Calculated properties

optB88-vdW//r2SCAN+rVV10 gives the reaction O-H* + MoO2Cl2 → O-MoO2Cl* + HCl at a full inhibitor layer of (dimethylamino)trimethylsilane (bound by SiMe3(NMe2) + H* → SiC3H9* + C2H7N; 3.1 per nm²), less one molecule per cell, on (-111) facet of monoclinic HfO2 bearing 2.3 terminal and 2.3 bridging hydroxyl (OH) groups per square nanometer (supercell area of 1.31 nm²) (remark: not checked against measurements; the reference layer relaxed to a lower form) a reaction energy from the separated reactants to the adsorbed products of -1.03 eV and an E(separated products) − E(separated reactants) of -0.74 eV.

rev-vdW-DF2//r2SCAN+rVV10 gives the reaction MoOCl4 → MoOCl3* + Cl* on Ru(0001) precovered with one monolayer of H in threefold fcc hollows (supercell area of 1.01 nm²) (remark: not checked against measurements) a reaction energy from the separated reactants to the adsorbed products of -0.16 eV.

r2SCAN+rVV10 predicts that the reaction AlH3(NMe3) → AlH3* + NMe3* (AlH3(NMe3) = trihydrido(trimethylamine)aluminium) on TiN(100) (clean surface) (supercell area of 1.16 nm²) (remark: not checked against measurements) has a reaction energy from the separated reactants to the adsorbed products of -2.36 eV.

ωB97M-V//r2SCAN+rVV10 predicts that the reaction O-H* + Cu(dmap)2 → O-Cu(dmap)* + Hdmap (Cu(dmap)2 = bis(1-dimethylamino-2-propoxo)copper) on SiOCH model surface of methylated a-SiO2 (2.8 Si-CH3/nm², 1.4 OH/nm²) (supercell area of 1.45 nm²) (remark: not checked against measurements; one patch of a glass that a learned potential made; the slab may have a lower form) has a reaction energy from the separated reactants to the adsorbed products of -1.31 eV, an E(separated products) − E(separated reactants) of -0.08 eV and an energy cost of desorbing the volatile by-product of 1.23 eV.